rSCAN gives rock-salt PbSe (Fm-3m) (-3.6% uniaxial strain along [111]) an energy relative to the unstrained cell of 5.783 meV/atom and a uniaxial stress, positive in tension of -1.676 GPa.